Calculated properties

With r²SCAN, we obtain for a Li substitutional (Li_C) in carbon (space group Fd3̄m) (remark: this charge state isn't settled) a nearest-neighbour Li–C distance, charge state 0 of 1.75 Å and a Li displacement from the ideal lattice site, charge state 0 of 0.07 Å.
With r²SCAN, we obtain for Li at the Si position (Li_Si) in 3C-silicon carbide a nearest-neighbour Li–C distance, charge state -1 of 2.00 Å, a Li displacement from the ideal lattice site, charge state -1 of 0.03 Å, a nearest-neighbour Li–C distance, charge state -2 of 2.00 Å and a Li displacement from the ideal lattice site, charge state -2 of 0.08 Å.